Within r2SCAN, RbTlPtF6 (P312) is found to have a zz component of the F electric-field-gradient tensor in its principal axis system of 21.0 ×10²¹ V/m² and a fluorine electric field gradient (EFG) asymmetry parameter of 0.08.
antiperovskite Ho3InN was studied in r2SCAN, where its interband imaginary permittivity ε″ at 0.5 eV equals 0.01, its interband imaginary permittivity ε″ at 0.75 eV equals 0.00, its interband imaginary permittivity ε″ at 1 eV equals 0.01, its interband imaginary permittivity ε″ at 1.25 eV equals 5.5, its interband imaginary permittivity ε″ at 1.5 eV equals 14 and its interband imaginary permittivity ε″ at 2 eV equals 28.
Within r2SCAN, Lu2TiO5 (C2/c) is found to have a valence-band separation E_v1 − E_v2 of 0.00 eV.
Within r2SCAN, TiFe3 (Fm-3m) is found to have a calculated bandgap energy of 0.00 eV.
La2Co3RuAs4 (P-4m2) was studied in r2SCAN, where its magnetic moment per atom equals 0.00 μ_B/atom.
Within r2SCAN, Cs3OsF7 (P4/mbm) is found to have an average electron effective mass of 20.00 m0.
Sr6Sb2O11 (P1) was studied in r²SCAN shifted to the HSE06 gap, where its n_∞ equals 1.82, its clamped-ion dielectric permittivity ε(∞) equals 3.31, its index of refraction n for 589 nm light equals 1.85, its long-wavelength Δn equals 0.015, its birefringence at a wavelength of 589 nm equals 0.016 and its Abbe number (ν_d) equals 42.
Sr3Au2Sn4 (C2/m) was studied in r2SCAN, where its total DOS at the Fermi energy calculated with SOC equals 0.40 per eV per atom.